DFT results

Y3C2 (C2/m), (40-1) surface
functional: r²SCAN
surface energy: 1.06 J m⁻²